DFT results

## gas-phase dissociative electron attachment e⁻ + InMe3(NCMe) → InMe2(NCMe) + CH3⁻, NCMe: acetonitrile
r2SCAN-D4//ωB97X-D3(BJ) results
remark: not checked against measurements
thermochemical threshold energy at 0 K: 2.64 eV

## BaF2 surface with (111) orientation, top Ba atom (originally bonded to 7 F) carrying 1 acac (the surface has 1 F fewer), 1.48 nm² supercell
r2SCAN+rVV10 results
Bader charge of the Ba atom: 1.70 e
total Bader charge of the ligands: -0.86 e
outward displacement of the Ba atom: -0.07 Å
length of the Ba atom's shortest bond to the surface: 2.60 Å
number of the Ba atom's remaining bonds to the surface: 6

## amorphous In-Ga-Zn oxide (In:Ga:Zn = 4:2:3), O atom (bonded to 2 In and 1 Ga at 1.79 to 2.17 Å), defect-free, quenched sample 5
r2SCAN meta-GGA results
remark: such values missed their lab check; a learned potential made the glass
quadrupole coupling C_Q of ¹⁷O: 5.49 MHz
field-gradient asymmetry η: 0.81

## gaseous SiH3F
ωB97X-D3(BJ) results
dipole moment: 1.32 D

## amorphous InGaZnO_x (In/Ga/Zn molar ratio 3/1/2), In atom (bonded to 5 O and 1 H; to 6 O without the defect; 1.81 Å from the defect) at an O vacancy holding one H (charge -1; as H on metal; the missing O was bonded to 2 In, 1 Ga and 1 Zn; nearest metals Ga at 1.9 Å, Zn at 1.9 Å, In at 2.1 Å, In at 2.3 Å and In at 3.7 Å)
LAK on r2SCAN geometries results
remark: such values missed their lab check, which had only other elements; a learned potential made the glass; metals trap two of the electrons, and in HSE06 such forms are almost never as stable as charge +1
quadrupole coupling C_Q of ¹¹⁵In: -201 MHz

## gaseous W(CO)3(PH3), name: tricarbonyl(phosphine)tungsten
binary-encounter-Bethe (BEB) theory on Hartree-Fock orbitals with an ωB97M-V threshold results
remark: not checked against measurements; Hartree-Fock's electronic state may differ from DFT's
electron-impact ionization rate coefficient (Maxwellian electrons, kT = 2 eV): 1.3e-15 m³/s
electron-impact ionization rate coefficient (Maxwellian electrons, kT = 3 eV): 7e-15 m³/s
electron-impact ionization rate coefficient (Maxwellian electrons, kT = 5 eV): 3.3e-14 m³/s
electron-impact ionization rate coefficient (Maxwellian electrons, kT = 10 eV): 1.4e-13 m³/s

## breaking of the Al-O bond by HCl(aq) in aluminum silicate modeled as the cluster Al(OH)2(H2O)-OSi(OH)3, 3 additional explicit water molecules, 1 M preassociated etchant, incoming ligand binds to the metal first
ωB97M-V/SMD//B3LYP-D4 results
remark: this method missed its lab check; includes the metal's uptake of water; the metal may hold too few waters; forms with a further bridge, which can be much lower, were left out
Gibbs energy of the product complex relative to the separated reactants (25 °C): -8.8 kJ/mol

## β-Si3N4(0001) with 6.0 OH and 6.0 NH per nm², reaction N-H* + Ru(dmpd)2 → N-Ru(dmpd)* + Hdmpd (Ru(dmpd)2 = bis(2,4-dimethylpentadienyl)ruthenium), 1.50 nm² cell
optB88-vdW//r2SCAN+rVV10 results
remark: not checked against measurements; the slab has a lower form
reaction energy (from the separated reactants to the adsorbed products): 0.02 eV
reaction energy (from the separated reactants to the separated products): 0.81 eV
desorption energy of the gaseous product: 0.79 eV